Simulation summary

According to PBEsol ΔSCF on r2SCAN+rVV10 geometries, a surface Ag atom (bonded to 9 Ag, and to Cl and Mo of the adsorbate; level with the adsorbate-free surface's top heavy atom) beside the adsorbed product of the step MoCl5 → MoCl4* + Cl* on bare Ag(111) (coverage 0.87 per nm²) (remark: its lab check passed, but had no case like this; may be in another magnetic state; the product may have lower forms) has an Ag 3d5/2 core-level binding energy relative to EF (calibrated against one experimental peak) of 367.41 eV and a silver 3d5/2 core-electron binding energy shift (ΔCEBE) from the same level in the substrate of -0.91 eV.